Meep, on r2SCAN with the gap of HSE06 gives Pd₅Au₂O₈ (P-1) a wire-grid polarisation extinction ratio for 193 nm light of 35.9 dB and a wire-grid polarizer transmittance at 193 nm of 25 %. Meep, on r2SCAN with the gap of HSE06 predicts that Ba₂Fe₄OS₅ (P2₁) has a wire-grid polarisation extinction ratio for 193 nm light of 57.6 dB and a wire-grid polarizer transmittance at 193 nm of 28 %. Meep, on r2SCAN with the gap of HSE06 predicts that BaZrN₂ (P4/nmm) (gap: HSE06, wavelength: 193, period: 100, width: 30, height: 150) has a wire-grid polarisation extinction ratio for 193 nm light of 35.8 dB and a wire-grid polarizer transmittance at 193 nm of 25 %. Meep, on r2SCAN with the gap of HSE06 gives pyrite FeS2 (Pa-3) a wire-grid polarisation extinction ratio for 193 nm light of 27.9 dB and a wire-grid polarizer transmittance at 193 nm of 29 %. Meep, on r2SCAN with the gap of HSE06 gives GeSeS (P2₁/c) (gap: HSE06, wavelength: 193, period: 100, width: 30, height: 150) a wire-grid polarisation extinction ratio for 193 nm light of 33.9 dB and a wire-grid polarizer transmittance at 193 nm of 25 %. Meep, on r2SCAN+rVV10 with the gap of HSE06 gives Ba2OSe (P4/nmm) a wire-grid polarisation extinction ratio for 193 nm light of 35.1 dB and a wire-grid polarizer transmittance at 193 nm of 28 %. Meep, on r2SCAN with the gap of HSE06 predicts that Cd2ZnI6 (Ccce) has a wire-grid polarisation extinction ratio for 193 nm light of 21.5 dB and a wire-grid polarizer transmittance at 193 nm of 36 %. Meep, on r2SCAN+rVV10 with the gap of HSE06 predicts that zinc-blende CdTe (F-43m) has a wire-grid polarisation extinction ratio for 193 nm light of 25.1 dB and a wire-grid polarizer transmittance at 193 nm of 29 %. Meep, on r2SCAN with the gap of HSE06 gives CaDyTiNbO₄N₂ (Pm) a wire-grid polarisation extinction ratio for 193 nm light of 42.5 dB and a wire-grid polarizer transmittance at 193 nm of 28 %. Meep, on r2SCAN+rVV10 with the gap of HSE06 gives Sn₁₇Te₇S₂₄Cl₂₀ (P1) (gap: HSE06, wavelength: 193, period: 100, width: 30, height: 150) a wire-grid polarisation extinction ratio for 193 nm light of 35.3 dB and a wire-grid polarizer transmittance at 193 nm of 27 %. Meep, on r2SCAN gives Ni₂Pd₅ (I4/mmm) a wire-grid polarisation extinction ratio for 193 nm light of 8.4 dB and a wire-grid polarizer transmittance at 193 nm of 23 %. Meep, on r2SCAN with the gap of HSE06 predicts that Cs₂GaAlSe₄ (C2) has a wire-grid polarisation extinction ratio for 193 nm light of 33.3 dB and a wire-grid polarizer transmittance at 193 nm of 24 %.